formula; space group; method; result
LaPtTl; P-62m; r2SCAN; η of the EFG at La 0.40
LaPtZn4; Pmma; r2SCAN; "η of the EFG at La 0.25; principal component of the electric field gradient at the platinum site 15.5 ×10²¹ V/m²; η of the EFG at Pt 0.37"